Li4Ni3Mn3Nb2O16 (P1, #1) by r²SCAN+U → K_0 120 GPa
ZnMnO2 (I-42d, #122) by HSE06 → HSE06-calculated average altermagnetic (AM) splitting of opposite-spin bands 0.017 eV
Co4H (Pm-3m), (111) surface by r2SCAN → γ_surf 2.0 J m-2
LiNbFeCoP2 (P-4m2) by r2SCAN → ρ_calc 5.95 g/cm^3, cohesive energy 4.72 eV per atom, density of states at the Fermi level 0.395 per eV per atom
CuNiO2 (I4_1/amd, #141) by r²SCAN+U → formation enthalpy -1.0 eV per atom
BaO (Amm2) by r2SCAN → average volume per atom 29 Å3/atom
Li7Ni2N3 (P-3m1, #164) by r2SCAN → maximum local magnetic moment 0.67 μB, magnetization 0.00 T, energy gain of the FM state over the most stable alternative spin configuration -29 meV per magnetic atom
Sn2OS3 (P-3m1, #164) by r²SCAN+rVV10 → calculated minimum direct band gap 2.06 eV